Calculated properties

Cd-substituted ZnO in the layered hexagonal phase, kept flat, with Cd at 8.33% cation-site occupancy, clamped to the wurtzite phase's (0001) plane at -2% biaxial strain, one quasi-random Zn44Cd4O48 cell by r²SCAN+rVV10 (remark: not checked against measurements) -> ΔE vs. wurtzite film 345.7 meV per formula unit